First-principles data

We ran harmonic transition-state theory on RPBE//rev-vdW-DF2 on the reaction CH2C(O)CHC(CH2)O* + O* → CH2C(O)CHC(CH)O* + OH* on Co(0001) and found that its log10(k$_{f}$/s⁻¹) at 200 °C, per site at unit coverages is -1.8, its log10(k$_{f}$/s⁻¹) at 300 °C, per site at unit coverages is 0.8, its log10(k$_{f}$/s⁻¹) at 400 °C, per site at unit coverages is 2.7 and its log10(k$_{rev}$/s⁻¹) at 300 °C, per site at unit coverages is 5.4.

We ran r2SCAN+rVV10 on free-standing TiO$_{2}$ in the rutile structure (P42/mnm, (100) slab, thickness = 6 cation layers) ((2×2) cell, 8 H$_{2}$O(ads)/54 Å² on each side) (remark: not checked against measurements) and found that its avg. bond length of surface O (CN = 2) is 1.87 Å, its average Bader charge of 2-fold coordinated surface O is -1.13 e, its avg. bond length of surface O (CN = 3) is 1.97 Å, its average Bader charge of 3-fold coordinated surface O is -1.19 e, its mean OH–cation bond distance for surface OH with 1 cation neighbour is 1.94 Å and its mean Bader charge of surface μ_1-OH is -0.62 e.

We ran r2SCAN on r2SCAN+rVV10 geometries on a C atom (in C3H9Si; bonded to 3 H and Si; one of 3 alike) of the adsorbed product of the step SiMe3(NMe2) → SiMe3* + NMe2* on Ru(0001), with a quarter layer of O in hcp hollows (2×2) (coverage 0.99 per nm²) (remark: the product may have lower forms) and found that its initial-state Bader charge of C (no core hole) is -0.78 e and its highest minus lowest initial-state C 1s core-level shift (CLS) among like atoms is 0.16 eV.

When the Si–Ca pair (neutral atoms, isolated) (zero of energy at infinitely separated atoms, lowest electronic state obtained) is calculated with scalar-relativistic Hartree-Fock (remark: not checked against measurements), the energy relative to the separated atoms at R = 1.6 Å is 10.04 eV, the energy relative to the separated atoms at R = 1.8 Å is 5.878 eV, the energy relative to the separated atoms at R = 2 Å is 2.953 eV, the energy relative to the separated atoms at R = 2.2 Å is 0.728 eV and the energy relative to the separated atoms at R = 2.4 Å is -0.496 eV.